Simulation summary

We ran scalar-relativistic r2SCAN on an isolated neutral N–Cs atom pair (lowest electronic state found, unrestricted calculation) (remark: spin-contaminated, so the true ground state's may differ) and found that its number of excess majority-spin electrons at a distance of 0.6 Å is 0.00.
We ran r2SCAN with HSE06 band edges on a H dopant on a N site in β-Si<sub>3</sub>N<sub>4</sub> (Wyckoff position 2c, 3-fold coordinated by Si, mean distance 1.73 Å, elemental reservoirs) (remark: not checked against measurements) and found that its E<sub>form</sub> (E<sub>F</sub> at midgap) is 5.48 eV and its q minimizing the formation energy E<sub>f</sub>(q) at E<sub>F</sub> = E<sub>g</sub>/2 above the VBM is 0.00 e.
We ran harmonic transition-state theory on optB88-vdW//rev-vdW-DF2 on the reaction SiI3N(CH3)2* → SiI2N(CH3)2* + I* on Si-terminated TiSi(210) (axes b < c < a) (remark: the same calculation in rev-vdW-DF2 missed its lab check on barriers) and found that its log10(k<sub>f</sub>/s⁻¹) at 200 °C is 12.1, its log10(k<sub>f</sub>/s⁻¹) at 300 °C is 12.2, its log10(k<sub>f</sub>/s⁻¹) at 400 °C is 12.3, its log₁₀(k_−1/s⁻¹), reverse step, per site with θ = 1 for each reacting adsorbate, T = 300 °C is -3.4 and its log10 of the reactive sticking coefficient at 300 °C is 0.0.
When the gas-phase dissociation LaMe2(OH) → LaMe(OH) + CH3 is calculated with B2GP-PLYP-D3(BJ)//ωB97X-D3(BJ) (remark: not checked against measurements), the BDE at 0 K is 2.53 eV.
We ran r2SCAN+rVV10 on one silver atom on an unsupported 1H-WS<sub>2</sub> monolayer with two neighbouring sulfur vacancies on the upper side (adsorption minimum, atom coming from beneath the sheet) and found that its q<sub>Bader</sub>(Ag) is 0.51 e, its Hirshfeld moment on Ag is 0.05 μB, its net spin magnetization is 1 μB and its shortest Ag-S distance is 2.63 Å.
We ran r²SCAN on the complex formed by a Si dopant on a Ga site and a vacancy on the Ga sublattice in GaAs (at the energy minimum of the migration path) (remark: this method missed its lab check) and found that its P<sub>min</sub> (q = -2, E<sub>F</sub> at VBM), lowest principal value of the elastic dipole tensor P<sub>ij</sub> (P > 0 for expansion) is -8.9 eV, its second-largest principal value of the elastic dipole tensor P<sub>ij</sub> at q = -2 with the Fermi level at the valence band edge (positive sign for expansion) is -8.5 eV and its largest principal elastic dipole component, q = -2, Fermi level referenced to and set at the VBM (positive sign for lattice dilation) is -7.3 eV.
When Mo(C6H6)2 adsorbed on a full inhibitor layer of acetic acid (bound by AcOH + OH* → C2H3O2* + H2O; 3.4 per nm²) on amorphous SiO<sub>2</sub> film surface with an areal OH density of 4.1/nm² (1.45 nm² surface unit cell, gas-phase pressure of 10 Pa) is calculated with transition-state theory on HSE06-D3(BJ)//r2SCAN+rVV10 (remark: not checked against measurements; a structure isn't fully relaxed; one patch of a glass that a learned potential made; the slab has a lower form; with estimated vibrations), the log10 of the fractional coverage of physisorbed or chemisorbed intact molecules in equilibrium with the gas at 250 °C, not counting reactions is -6.2.
We ran r2SCAN+rVV10 on magnesium-doped HfO<sub>2</sub> in the polar Pca2_1 phase, Mg on 3.12% of cation sites with compensating V_O on 1.56% of O sites ((001) epitaxial film, +2% biaxial strain, alloy modeled by one Hf<sub>31</sub>MgO<sub>63</sub> SQS) and found that its Born effective charge Z* of Mg (average) is 2.25 e, its Born effective charge Z* of Hf (average) is 5.16 e and its Born effective charge Z* of O (average) is -2.57 e.